## Q³ α-cristobalite SiO$_2$(101) surface (4.9 SiOH nm⁻²), band of the Hf-N stretch of N bonded to two C and Hf (mixed with the skeletal bend at N bonded to two C and Hf; the lower in wavenumber of 2 such; one mode per cell) at the reacting site before the step O-Hf(C5H5)(NMe2)2* → O-HfH(C5H5)(NMe2)* + MeN=CH2 (earlier: HfCp(NMe2)3 binds at O-H and loses NMe2 as HNMe2), in-plane cell area of 1.6 nm²
DFT (PBEsol) results
remark: not checked against measurements; rough, from few k-points
IR intensity per cell summed over both in-plane directions: 13 km/mol